Calculated properties

crystal	space group	functional	energy relative to the composition-weighted average of AlInGa2Sb4 and AlInGa2As4 in their Pm forms [meV/atom]
AlInGa2Sb3As	Pm	r²SCAN	36.39